Simulation summary

| Crystal | Space group | Theory | Result |
|---|---|---|---|
| triclinic WRb2ClF6 | P1 | r2SCAN+U | local magnetic moment on W 0.44 μ_B |
| orthorhombic PbRbPS4 | Pnma | r2SCAN+rVV10 | formation energy from the elements -0.8 eV atom⁻¹ |